DFT results

amorphous oxide of In and Zn in the atomic ratio 1:3, Zn atom (bonded to 4 O; 3.60 Å from the defect) at an O vacancy (charge +2; the missing O was bonded to 1 In and 3 Zn; nearest metals Zn at 1.7 Å, In at 2.0 Å, Zn at 2.6 Å, Zn at 3.1 Å and Zn at 3.2 Å) / HSE06 on r2SCAN geometries (remark: such values missed their lab check; a learned potential made the glass) / nuclear quadrupole coupling constant C_Q of ⁶⁷Zn 30.0 MHz
nitrided SiO<sub>2</sub>/Si(001), Si atom (bonded to 3 Si at 2.37 to 2.41 Å; 0.0 Å from the defect's centre; 1.0 Å into the Si from the interface) at a Si dangling bond (backed by three Si) (charge -1; 1.0 Å into the Si from the interface) in a stack / PBEsol ΔSCF on HSE06 geometries (remark: atoms' shifts narrowly missed their lab check; one small model of the interface; the frozen core made Si's shifts 12% too large in test molecules) / Si 2p BE shift (zero at the mean line inside defect-free Si) -1.20 eV / Si 2p core-level shift in the initial-state approximation, relative to the average for atoms inside the silicon in the absence of the defect -1.20 eV / final-state contribution to the Si 2p core-level shift relative to the mean line inside defect-free Si 0.00 eV
fluorinated (010)-oriented beta-phase Ga<sub>2</sub>O<sub>3</sub>, fluorine areal density 11.6×10¹⁴ cm⁻², reaction Ga(OH)* + 2 F* → Ga vacancy + GaF2(OH)(g) at a top Ga atom (originally bonded to 3 F and 2 O), lateral cell area of 1.37 nm² / rev-vdW-DF2//r2SCAN+rVV10 (remark: not checked against measurements; the surface is metastable, as it has a lower form) / energy to desorb the etch product 4.25 eV
TiAl3 [I4/mmm], Mg on Ti's site, rich limits set by the pure elements or spontaneous vacancies, ignoring other compounds / PBEsol on r2SCAN geometries (remark: not checked against measurements) / dissolution energy of Mg from bulk Mg (Ti-rich) 2.06 eV / dissolution energy of Mg from bulk Mg (Al-rich) 0.44 eV
Si–N bond-breaking reaction between NH<sub>3</sub> and Si(OH)<sub>3</sub>-N(SiH<sub>3</sub>)<sub>2</sub> (silicon nitride in the cluster approximation) under aqueous conditions, 3 added explicit waters, c(etchant) = 1 mol/L, along the associative path / ωB97M-V/C-PCM//B3LYP-D4 (remark: this method missed its lab check; the change with temperature is unreliable; ωB97M-V's Si-N barriers are far below those from measured etch rates) / log10(k<sub>Eyring</sub>/s⁻¹) per bond at 80 °C with 1 mol/L etchant -5.7
clean molybdenum (110) surface, reaction BuCN → C5H8N* + H* (by C-H scission; BuCN = pentanenitrile), lateral cell area: 1.12 nm² / r2SCAN+rVV10 (remark: this method missed its lab check on barriers) / activation energy from the adsorbed state 0.79 eV / E<sub>TS</sub> − E(separated reactants) -2.96 eV
free-standing wurtzite (P6_3mc) ZnO(10-10) slab with 6 cation layers, 2×1 supercell, 2 H<sub>2</sub>O adsorbed on each surface per 34 Å² cell / one-shot HSE06 on r2SCAN+rVV10 orbitals and geometries (remark: not checked against measurements) / energy relative to bulk wurtzite (P63mc) and isolated H<sub>2</sub>O at 0 K -34.9 meV per cation
amorphous In-Ga-Zn oxide (In:Ga:Zn = 3:1:2), Zn atom (bonded to 4 O at 1.90 to 2.02 Å), defect-free, quenched sample 3 / r2SCAN with semicore states (remark: such values missed their lab check; a learned potential made the glass) / nuclear quadrupole coupling constant C_Q of ⁶⁷Zn 17.0 MHz